Within PBEsol, monoclinic Au2Ba4SbP (P2/m) is found to have a speed of sound (shear waves, polycrystal) of 1.275 km s⁻¹ and a Debye temperature derived from elastic moduli of 127.8 K.